Calculated properties

r2SCAN+rVV10 run on Mg4Pt2GaSi (space group P-6m2) finished: net magnetization = 0.0 μ_B/atom